{"compound": "Pd4NbMo", "space_group": "Pmmm, #47", "method": "GGA-PBEsol", "remark": "without LO-TO splitting", "ω_max(Γ) [cm⁻¹]": 221}
{"compound": "TiHfCa2Sb4", "space_group": "P2/m, #10", "method": "HSE06 hybrid DFT", "remark": "without LO-TO splitting", "ω_max(Γ) [cm⁻¹]": 221}